Zr₅C₄N (C2/m), neutral V_Zr defect (site 3 of 3), supercell size: 30 atoms, reference: pure elements by MACE-MPA-0 (machine-learned potential) → defect formation enthalpy ΔHf 7.55 eV
TaMo₁₀ (C2/m), neutral Ta_Mo defect (site 3 of 5), 33-site supercell, μ_Ta at the Ta-rich limit by r²SCAN → defect formation enthalpy ΔHf -0.60 eV
W2TiMoTe8 (P1), neutral W vacancy, 24-atom cell, from the pure elements by r²SCAN (remark: doubtful: it includes the strain energy of another functional's geometry) → defect formation enthalpy ΔHf 2.51 eV
Sc₄BiSb₂ (I4̄2d), neutral Scᵢ defect, supercell size: 28 atoms, reference: pure elements by PET-OMAD-S (machine-learned potential) → defect formation enthalpy ΔHf 2.59 eV
In₆NP₅ (Pmm2), neutral Nᵢ defect, supercell size: 24 atoms, reference: pure elements by r²SCAN → defect formation enthalpy ΔHf 1.80 eV
stillwellite-type lead borophosphate, neutral V_O defect (next to 1 P), supercell size: 24 atoms, reference: pure elements by HSE06 → defect formation enthalpy ΔHf 4.12 eV
Mg₄CdZnSe₆ (P2/m), neutral V_Se defect (site 2 of 4), supercell size: 48 atoms, reference: pure elements by HSE06 (remark: doubtful: it includes the strain energy of another functional's geometry) → defect formation enthalpy ΔHf 2.61 eV
BaIr₂GaSn (P4/nmm), neutral Sn_Ir defect (4-fold site), supercell size: 30 atoms, reference: pure elements by r²SCAN → defect formation enthalpy ΔHf 1.20 eV
TaVSi (P6̄2m), neutral vanadium-on-Ta antisite, supercell size: 27 atoms, reference: pure elements by WC (remark: doubtful: it includes the strain energy of another functional's geometry) → defect formation enthalpy ΔHf 0.59 eV
CdPbAs₂ (I4̄2d), neutral V_As defect, supercell size: 32 atoms, reference: pure elements by r²SCAN → defect formation enthalpy ΔHf 0.58 eV
W₂Mo₃AlN₆ (P3m1), neutral W_Al defect, supercell size: 48 atoms, reference: pure elements by r²SCAN (remark: doubtful) → defect formation enthalpy ΔHf 2.65 eV
Ti₈Sn (I4/mmm), neutral Sn_Ti defect (next to 2 Sn and 10 Ti), 27-site supercell, μ_Sn at the Sn-rich limit by BEEF-vdW (remark: doubtful: it includes the strain energy of another functional's geometry) → defect formation enthalpy ΔHf -0.40 eV
AlB2P3 (Pmm2), neutral P vacancy (next to 4 B), 48-atom cell, from the pure elements by GGA-PBEsol → defect formation enthalpy ΔHf 4.91 eV
Sc3In3Ga2N8 (C2/m), neutral In-on-Sc antisite (site 2 of 2), 48-atom cell, from the pure elements by r²SCAN+D3(BJ)-ATM → defect formation enthalpy ΔHf 4.49 eV
Pt₂CuGa (I4/mmm), neutral Ga_Cu defect, supercell size: 32 atoms, reference: pure elements by SevenNet-0 (machine-learned potential) → defect formation enthalpy ΔHf -0.49 eV
TiCuAl₄ (I4/mmm), neutral V_Cu defect, supercell size: 24 atoms, reference: pure elements by GGA-PBEsol → defect formation enthalpy ΔHf 1.61 eV
ScGaN₂ (C2/m), neutral V_N defect (next to 2 Ga and 4 Sc), supercell size: 32 atoms, reference: pure elements by LDA (remark: doubtful: it includes the strain energy of another functional's geometry) → defect formation enthalpy ΔHf 3.68 eV
ZrTiGe₄O₁₂ (C2), neutral Tiᵢ defect, supercell size: 36 atoms, reference: pure elements by SevenNet-0 (machine-learned potential) → defect formation enthalpy ΔHf -2.36 eV
InGaAl₃P₅ (P1), neutral V_Ga defect, supercell size: 40 atoms, reference: pure elements by PBEsol+D3(BJ) (remark: doubtful: it includes the strain energy of another functional's geometry) → defect formation enthalpy ΔHf 4.68 eV
BaTiN₂ (P4/nmm), neutral Hᵢ defect, supercell size: 32 atoms, reference: pure elements by mBEEF (remark: doubtful: it includes the strain energy of another functional's geometry) → defect formation enthalpy ΔHf 1.01 eV
TiNb₂Pt (P4₂/mmc), neutral V_Ti defect, supercell size: 32 atoms, reference: pure elements by GGA-PBEsol → defect formation enthalpy ΔHf 3.14 eV
LiAlSi₂O₆ (C222), neutral V_O defect (3-fold site), supercell size: 40 atoms, reference: pure elements by GGA-PBEsol → defect formation enthalpy ΔHf 5.88 eV
YSnSe₂O (P4/nmm), neutral V_Se defect (4-fold site), supercell size: 30 atoms, reference: pure elements by r²SCAN+D3(BJ)+SOC (remark: doubtful: it includes the strain energy of another functional's geometry) → defect formation enthalpy ΔHf 1.48 eV
Sn2BiSb3Te8 (Cm), neutral Te vacancy (site 5 of 8), 42-atom cell, from the pure elements by r²SCAN+rVV10 → defect formation enthalpy ΔHf 1.67 eV
Yb₇Au₃ (P6₃mc), neutral Ybᵢ defect, 40-site supercell, μ_Au at the Au-rich limit by r²SCAN+rVV10 (remark: doubtful: it includes the strain energy of another functional's geometry) → defect formation enthalpy ΔHf 2.58 eV
TiSnS₂Se₂ (P3̄m1), neutral V_Se defect, supercell size: 54 atoms, reference: pure elements by rVV10 (remark: doubtful) → defect formation enthalpy ΔHf 0.78 eV
Y₂Pt₆P (C2/m), neutral Ptᵢ defect, supercell size: 36 atoms, reference: pure elements by PET-OMAD-S (machine-learned potential) → defect formation enthalpy ΔHf 2.43 eV
PbOsO₃ (I4₁/amd), neutral V_Os defect, supercell size: 40 atoms, reference: pure elements by BEEF-vdW (remark: doubtful: it includes the strain energy of another functional's geometry) → defect formation enthalpy ΔHf 2.31 eV
Ge₅Si₃ (Pm), neutral V_Si defect (site 2 of 3), 32-site supercell, μ_Ge at the Ge-rich limit by LDA → defect formation enthalpy ΔHf 2.77 eV
In4Ga2PAs5 (P1), neutral In vacancy (site 1 of 4), 36-atom cell, from the pure elements by GGA-PBEsol → defect formation enthalpy ΔHf 2.99 eV
La₂AlSi₂ (P4/mbm), neutral V_La defect, supercell size: 30 atoms, reference: pure elements by GGA-PBEsol → defect formation enthalpy ΔHf 3.51 eV
VW₂GeSi₅ (I4mm), neutral Si_Ge defect, supercell size: 36 atoms, reference: pure elements by r²SCAN → defect formation enthalpy ΔHf -0.56 eV